DFT results

## ferric orthophosphate in No. 181
r2SCAN meta-GGA results
remark: not the ground state
formation energy: -2.12 eV per atom
experiment: FePO4 (heterosite, Pnma): formation enthalpy -299.6 kcal/mol